Formula & Space group & System & Theory & Remark & Result & experimental value \\
\hline
Pb3ZrTi2O9 & Pmm2, No. 25 & biaxially strained by +2% in the (010) plane & r2SCAN & - & directional harmonic mean hole mass ⟨1/mh*⟩⁻¹ 0.555 mₑ; strain energy 4.962 meV atom⁻¹; average in-plane stress (tensile positive) 3.051 GPa & - \\
GaAl2N3 & P3m1, No. 156 & biaxially strained by -3% in the (0001) plane & GLLB-SC & - & directional harmonic mean hole mass ⟨1/mh*⟩⁻¹ 0.779 mₑ & - \\
ScInAl2S6 & R3, No. 146 & - & PBEsol & - & directional harmonic mean hole mass ⟨1/mh*⟩⁻¹ 1.002 mₑ; isotropic shear modulus μ (Hill approximation) 39.48 GPa; VRH Young's modulus 103.6 GPa; second-order elastic constant C11 147.2 GPa; second-order elastic constant C12 69.83 GPa & - \\
HgZn3S2Se2 & Amm2 & - & WC & - & directional harmonic mean hole mass ⟨1/mh*⟩⁻¹ 0.212 mₑ & - \\
ordered Mo0.75W0.25S2 & Imm2, No. 44 & under uniaxial strain of +1% in the [100] direction & PBE+D3(BJ) & - & directional harmonic mean hole mass ⟨1/mh*⟩⁻¹ 0.680 mₑ; strain energy 1.103 meV atom⁻¹; uniaxial stress σ (positive in tension) 2.144 GPa & - \\
ditantalum pentoxide & Pmmn, No. 59 & - & PBEsol & - & directional harmonic mean hole mass ⟨1/mh*⟩⁻¹ 2.172 mₑ & - \\
Cs3KRb2Cl3Br3 & Cmm2, No. 35 & +3.6% biaxial (010) strain at constant perpendicular cell length & PBE & doubtful & directional harmonic mean hole mass ⟨1/mh*⟩⁻¹ 1.810 mₑ & - \\
Cs3YBr6 & Fm-3m, No. 225 & under 1.5 GPa pressure & r2SCAN & doubtful & directional harmonic mean hole mass ⟨1/mh*⟩⁻¹ 2.324 mₑ & - \\
MgAl2S2Se2 & R-3m, No. 166 & -2.4% biaxial (0001) strain at constant perpendicular cell length & PBE+D3(BJ) & - & directional harmonic mean hole mass ⟨1/mh*⟩⁻¹ 0.884 mₑ; strain energy 11.21 meV atom⁻¹; average in-plane stress (tensile positive) -3.495 GPa & - \\
indium(II) sulfide & - & two-dimensional crystal, uniaxial strain εyy = +1.6%, y in-plane and ⊥ shortest lattice vector & PBE & doubtful & directional harmonic mean hole mass ⟨1/mh*⟩⁻¹ 3.589 mₑ & - \\
alpha-GeTe & R3m & - & LDA & - & directional harmonic mean hole mass ⟨1/mh*⟩⁻¹ 0.148 mₑ & hole mass 0.3 m_e (2e+20 carriers per cm³, density-of-states) \\
Na2SnAs2 & Ibam, No. 72 & - & SCAN & - & directional harmonic mean hole mass ⟨1/mh*⟩⁻¹ 0.458 mₑ & - \\
Si2GeO6 & C222, No. 21 & biaxially strained by -2% in the (001) plane & GLLB-SC & doubtful & directional harmonic mean hole mass ⟨1/mh*⟩⁻¹ 2.573 mₑ & - \\
ordered Mg0.4Zn0.6O & R3m, No. 160 & - & mBJ & - & directional harmonic mean hole mass ⟨1/mh*⟩⁻¹ 1.401 mₑ & - \\
anatase hafnium(IV) oxide & I4_1/amd, No. 141 & biaxially strained by -1% in the (001) plane & LDA & doubtful & directional harmonic mean hole mass ⟨1/mh*⟩⁻¹ 1.152 mₑ & - \\
ordered Ge0.5Si0.5O2 & P321, No. 150 & - & PBE & doubtful & directional harmonic mean hole mass ⟨1/mh*⟩⁻¹ 2.164 mₑ & - \\
Zn4GeSiO8 & I-4 & +0.75% uniaxial strain along [001] & PBEsol & doubtful & directional harmonic mean hole mass ⟨1/mh*⟩⁻¹ 3.122 mₑ & - \\
YSc2In2N5 & Imm2 & +2% biaxial strain in the (001) plane & LDA & - & directional harmonic mean hole mass ⟨1/mh*⟩⁻¹ 0.327 mₑ; strain energy 12.18 meV atom⁻¹; average in-plane stress (tensile positive) 7.890 GPa & - \\
ordered Mg0.125Zn0.875O & Pm, No. 6 & under uniaxial strain of -0.5% in the [001] direction & PBEsol & - & directional harmonic mean hole mass ⟨1/mh*⟩⁻¹ 0.513 mₑ & - \\
Y3Sc4N7 & R-3m, No. 166 & R-3m configuration, 43% heteroatomic pairs & r2SCAN & - & directional harmonic mean hole mass ⟨1/mh*⟩⁻¹ 0.367 mₑ; energy relative to the R3m ordering -1.292 meV atom⁻¹ & - \\
BiInSb4Te9 & - & sheet, -0.8% biaxial strain in its plane & PBEsol & - & directional harmonic mean hole mass ⟨1/mh*⟩⁻¹ 0.345 mₑ; strain energy 0.977 meV atom⁻¹; mean in-plane 2D stress (positive = tensile) -0.621 N/m & - \\
Sr2HfTiO6 & Amm2, No. 38 & - & r2SCAN & doubtful & directional harmonic mean hole mass ⟨1/mh*⟩⁻¹ 1.357 mₑ & - \\
Na2CsS3 & Amm2, No. 38 & - & PBE & doubtful & directional harmonic mean hole mass ⟨1/mh*⟩⁻¹ 1.466 mₑ & - \\
orthorhombic calcium dibromide & - & under uniaxial strain of +1% in the [010] direction & GLLB-SC & - & directional harmonic mean hole mass ⟨1/mh*⟩⁻¹ 0.987 mₑ & - \\
ZnSnS3 & P3m1, No. 156 & relaxed from P3m1 & revPBE+D3 & - & directional harmonic mean hole mass ⟨1/mh*⟩⁻¹ 0.414 mₑ & - \\
ordered Sn0.5Si0.5O2 & P2_1/c, No. 14 & - & TASK & - & directional harmonic mean hole mass ⟨1/mh*⟩⁻¹ 1.262 mₑ & - \\
In2Ga3B3N8 & Pm, No. 6 & - & PBEsol & - & directional harmonic mean hole mass ⟨1/mh*⟩⁻¹ 0.551 mₑ & - \\
potassium tetrafluoroindate & I-4m2, No. 119 & - & PBEsol & doubtful & directional harmonic mean hole mass ⟨1/mh*⟩⁻¹ 4.357 mₑ & - \\
LaYTa2O8 & P2, No. 3 & [010]–[100] shear strain: +3% & vdW-DF-cx & - & directional harmonic mean hole mass ⟨1/mh*⟩⁻¹ 2.304 mₑ & - \\
TaNb2VO10 & Pm, No. 6 & under uniaxial strain of +0.75% in the [100] direction & r2SCAN+D3(BJ) & doubtful & directional harmonic mean hole mass ⟨1/mh*⟩⁻¹ 2.074 mₑ & - \\
tetragonal tungstia & P4/ncc, No. 130 & under uniaxial strain of -1.5% in the [110] direction & PBEsol & doubtful & directional harmonic mean hole mass ⟨1/mh*⟩⁻¹ 1.787 mₑ & - \\
ordered ZnS0.5Se0.5 & P3m1, No. 156 & biaxially strained by -4.5% in the (0001) plane & PBE+D3 & - & directional harmonic mean hole mass ⟨1/mh*⟩⁻¹ 0.319 mₑ & - \\